Computed values

Task: estimate the transition-state theory on rev-vdW-DF2//r2SCAN+rVV10 result for WF6 adsorbed on a full inhibitor layer of acetic acid (bound by AcOH + NH2* → C2H3O2* + NH3; 4.3 per nm²), less one molecule per cell, on a-Si₃N₄ with 4.3 NH₂/nm² and 4.3 NH/nm² (A = 1.16 nm² per cell) (remark: not checked against measurements; one patch of a glass that a learned potential made; the slab has a lower form; with estimated vibrations).
Answer: 250 °C rate constant for desorption as the intact molecule, as log10(k/s⁻¹) 13.0

Q: What does transition-state theory on optB88-vdW//r2SCAN+rVV10 give for (cyclopentadienyl)tris(dimethylamido)hafnium adsorbed on a full inhibitor layer of diethyl sulfide (bound by Et2S → C4H9S* + ½ H2; 2.7 per nm²) on Cu(111) (clean surface) (A = 1.48 nm² per cell) (remark: not checked against measurements; with estimated vibrations)?
A: The 150 °C rate constant for desorption as the intact molecule, as log10(k/s⁻¹) is 9.2, the 250 °C rate constant for desorption as the intact molecule, as log10(k/s⁻¹) is 11.1 and the 350 °C rate constant for desorption as the intact molecule, as log10(k/s⁻¹) is 12.4.

Q: What does transition-state theory on ωB97M-V//r2SCAN+rVV10 give for bis(tert-butylimido)bis(dimethylamido)molybdenum adsorbed on a full inhibitor layer of (dimethylamino)trimethylsilane (bound by SiMe3(NMe2) + H* → SiC3H9* + C2H7N; 2.8 per nm²) on OH-terminated amorphous SiO₂ (4.1 OH nm⁻²) (A = 1.45 nm² per cell) (remark: not checked against measurements; one patch of a glass that a learned potential made; the slab has a lower form; with estimated vibrations)?
A: The 150 °C rate constant for desorption as the intact molecule, as log10(k/s⁻¹) is 11.2 and the 250 °C rate constant for desorption as the intact molecule, as log10(k/s⁻¹) is 12.8.

Q: What does transition-state theory on optB88-vdW//r2SCAN+rVV10 give for Mo(CO)6 adsorbed on a full inhibitor layer of N,N-dimethylaniline (bound by PhNMe2 → C8H10N* + ½ H2; 2.0 per nm²) on W(110) (clean surface) (A = 1.48 nm² per cell) (remark: not checked against measurements; with estimated vibrations)?
A: The 150 °C rate constant for desorption as the intact molecule, as log10(k/s⁻¹) is 12.0.

Q: What does transition-state theory on HSE06-D3(BJ)//r2SCAN+rVV10 give for TiI4 adsorbed on 2×1-reconstructed Si(100) with both atoms of each dimer terminated by one H apiece (A = 1.18 nm² per cell) (remark: not checked against measurements)?
A: The 150 °C rate constant for desorption as the intact molecule, as log10(k/s⁻¹) is 9.0, the 250 °C rate constant for desorption as the intact molecule, as log10(k/s⁻¹) is 10.6, the 350 °C rate constant for desorption as the intact molecule, as log10(k/s⁻¹) is 11.6 and the 450 °C rate constant for desorption as the intact molecule, as log10(k/s⁻¹) is 12.4.

Task: estimate the transition-state theory on optB88-vdW//r2SCAN+rVV10 result for dicarbonyl(methylcyclopentadienyl)(nitrosyl)molybdenum adsorbed on a full inhibitor layer of butanethiol (bound by BuSH → C4H9S* + ½ H2; 5.9 per nm²), less one molecule per cell, on Mo(110) (clean surface) (A = 1.54 nm² per cell) (remark: not checked against measurements; it binds more strongly between the inhibitors; with estimated vibrations).
Answer: 150 °C rate constant for desorption as the intact molecule, as log10(k/s⁻¹) 12.3

Q: What does transition-state theory on optB88-vdW//r2SCAN+rVV10 give for trichloro(cyclopentadienyl)hafnium adsorbed on a full inhibitor layer of acetic acid (bound by AcOH → C2H3O2* + ½ H2; 7.6 per nm²), less one molecule per cell, on Ru(0001) (clean surface) (A = 1.57 nm² per cell) (remark: not checked against measurements; with estimated vibrations)?
A: The 150 °C rate constant for desorption as the intact molecule, as log10(k/s⁻¹) is 12.3.

Task: estimate the transition-state theory on rev-vdW-DF2//r2SCAN+rVV10 result for (cyclopentadienyl)tris(dimethylamido)hafnium adsorbed on a full inhibitor layer of methanesulfonic acid (bound by MeSO3H + OH* → CH3SO3* + H2O; 4.2 per nm²) on OH-terminated amorphous HfO₂ (6.7 OH nm⁻²) (A = 1.19 nm² per cell) (remark: not checked against measurements; one patch of a glass that a learned potential made; with estimated vibrations).
Answer: 150 °C rate constant for desorption as the intact molecule, as log10(k/s⁻¹) 12.4

Q: What does transition-state theory on optB88-vdW//r2SCAN+rVV10 give for H2 adsorbed on a full inhibitor layer of (diethylamino)trimethylsilane (bound by SiMe3(NEt2) + H* → SiC3H9* + C4H11N; 2.7 per nm²) on OH-terminated amorphous Al₂O₃ (7.2 OH nm⁻²) (A = 1.11 nm² per cell) (remark: r2SCAN+rVV10 missed its lab check on layers' densities and losses; one patch of a glass that a learned potential made; the slab has a lower form)?
A: The 150 °C rate constant for desorption as the intact molecule, as log10(k/s⁻¹) is 12.9, the 250 °C rate constant for desorption as the intact molecule, as log10(k/s⁻¹) is 12.9, the 350 °C rate constant for desorption as the intact molecule, as log10(k/s⁻¹) is 12.9 and the 450 °C rate constant for desorption as the intact molecule, as log10(k/s⁻¹) is 12.8.

Q: What does transition-state theory on HSE06-D3(BJ)//r2SCAN+rVV10 give for butanethiol adsorbed on hydrogen-passivated Si₀.₅Ge₀.₅(100)-(2×1) surface with a single H on every dimer atom (A = 1.22 nm² per cell) (remark: not checked against measurements; one random arrangement of the alloy)?
A: The 150 °C rate constant for desorption as the intact molecule, as log10(k/s⁻¹) is 12.0 and the 250 °C rate constant for desorption as the intact molecule, as log10(k/s⁻¹) is 12.9.

Task: estimate the transition-state theory on optB88-vdW//r2SCAN+rVV10 result for H2 adsorbed on a full inhibitor layer of aniline (bound by aniline + OH* → C6H6N* + H2O; 2.3 per nm²) on hydroxylated monoclinic ZrO₂(1̄11) with 4.5 bridging OH nm⁻² (A = 1.33 nm² per cell) (remark: r2SCAN+rVV10 missed its lab check on layers' densities and losses).
Answer: 150 °C rate constant for desorption as the intact molecule, as log10(k/s⁻¹) 12.8, 250 °C rate constant for desorption as the intact molecule, as log10(k/s⁻¹) 12.8, 350 °C rate constant for desorption as the intact molecule, as log10(k/s⁻¹) 12.9 and 450 °C rate constant for desorption as the intact molecule, as log10(k/s⁻¹) 12.9

Task: estimate the transition-state theory on optB88-vdW//r2SCAN+rVV10 result for tricarbonyl(trimethylenemethane)ruthenium adsorbed on a full inhibitor layer of HCOOH (bound by HCOOH → CHO2* + ½ H2; 5.6 per nm²) on clean (100) surface of TiN (A = 1.78 nm² per cell) (remark: not checked against measurements; with estimated vibrations).
Answer: 150 °C rate constant for desorption as the intact molecule, as log10(k/s⁻¹) 11.0 and 250 °C rate constant for desorption as the intact molecule, as log10(k/s⁻¹) 12.3